Computed values

Within rev-vdW-DF2, PbSnS2 (P3m1) (on the lattice of PbZnS2) is found to have a density of states N(E) averaged over approximately EF ± 0.2 eV of 0.373 states/eV per atom and a mean Fermi velocity ⟨vF⟩ of 3.848 10⁵ m/s. Within DFT-PBE, LaCu2Si2 (I4/mmm) is found to have a mass density of 6.204 g cm⁻³, a mean nearest-neighbor separation of 2.586 Å, a unit-cell parameter a of 4.163 Å, a unit-cell edge length c of 9.950 Å and an average distance from the Cu site to its 4 nearest neighbors of 2.439 Å. As measured, LaCu2Si2 (I4/mmm) has a = 4.152, c = 9.932 Å (ThCr2Si2 type, powder, 300 K, X-ray diffraction). Ge3 O8 Ti1 (Immm) was studied in DFT-PBEsol, where its mass density equals 5.622 g cm⁻³, its mean nearest-neighbor separation equals 1.894 Å, its unit-cell parameter a equals 5.821 Å, its unit-cell parameter b equals 6.305 Å, its unit-cell edge length c equals 6.338 Å and its average distance from the Ti site to its 6 nearest neighbors equals 1.941 Å. Zn5S3Se2 (R3m) (-1.2% uniaxial strain along [1-100]) was studied in Stillinger-Weber (force field), where its V/N equals 21 Å3/atom. Ca1 Hf2 O6 Sr1 (Fm-3m) was studied in DFT-PBEsol (remark: doubtful), where its harmonic mean of the directional hole effective masses equals 1.222 m_e. A two-dimensional crystal of Ge1 S1 Se1 was studied in PBE+SOC, where its density of states N(E) averaged over approximately EF ± 0.2 eV equals 0.142 states/eV per atom. bcc antimony was studied in DFT (LDA) (remark: doubtful: it includes the strain energy of another functional's geometry), where its energy relative to the R-3m phase equals 195.3 meV/atom. Ta2CrC3 (Immm) was studied in DFT-PBE, where its net magnetization equals 0.4 μ_B/atom. Within DFT-PBEsol, Cs2SnI6 (Fm-3m) (+1.5% biaxial strain in the (001) plane, other dimensions held) is found to have an E_strained − E_unstrained of 1.344 meV/atom and an average of the two in-plane principal stresses (tension taken as positive) of 0.319 GPa. C3 Hf2 N1 Zr2 (R-3m) was studied in PET-OMat-S (machine-learned potential), where its ΔHf equals -1.2 eV per atom. TaNb3Te8 (P2/m) was studied in DFT (r2SCAN), where its density of states N(E) averaged over approximately EF ± 0.4 eV equals 0.591 states/eV per atom. Within DFT (r2SCAN), Au4NCl (I-4m2) is found to have a density of states N(E) averaged over approximately EF ± 0.2 eV of 0.185 states/eV per atom. Within DFT (LDA), Bi1 C2 V1 (R3m) (remark: doubtful: the gap is so narrow that the bands may be inverted) is found to have a harmonic mean of the directional hole effective masses of 0.561 m_e. Al1 In1 O6 Sc2 (P-6m2) (on the lattice of Sc2GaAlO6) was studied in DFT-PBEsol, where its computed VBM–CBM gap equals 2.9 eV. Within PBE+U, Ag1 F11 Ni1 Ti2 (C2/m) is found to have a net magnetization of 0.1 μ_B/atom. A two-dimensional crystal of germanium monoxide (GeO) was studied in DFT (r2SCAN), where its mean nearest-neighbor separation equals 1.916 Å, its z_max − z_min of the atomic positions equals 2.342 Å, its unit-cell parameter b equals 5.111 Å and its average distance from the Ge site to its 4 nearest neighbors equals 2.112 Å.